Calculated properties

According to HISS, M'-type GdTaO$_4$(010) (5.5 Å thin film) (remark: doubtful: the k-points may have missed a band edge, or a crossing of bands) has an EA of 2.32 eV.

At the DFT (r2SCAN) level, La3AuGa3Ge2 (space group P-62m) shows a volume of 23.3 A^3/atom.

At the TM level, Hf2RhAu3 (space group P4mm) shows an electronic DOS in a window of about ±0.2 eV centered on the Fermi energy of 0.466 states/eV per atom.

At the hybrid DFT (HSE06) level, Ba$_2$Se$_3$ (space group P$\bar{1}$) shows a volume of 34.1 A^3/atom.